Calculated properties

MgGe3O7 (space group C2) / DFT-PBEsol (remark: doubtful) / hole mass (harmonic mean over directions): 5.286 m_e
TiTaNbN$_{3}$ (space group P3m1, no. 156) / DFT-r2SCAN / lattice constant a: 3.054 Å / lattice constant c: 7.672 Å / density: 9.747 g/cm³ / mean distance to the nearest neighbour: 2.157 Å